Lu4SeS3 (space group Pm-3m)
functional: PBEsol+D3(BJ)
remark: doubtful: it includes the strain energy of another functional's geometry
ΔHf: -1.97 eV per atom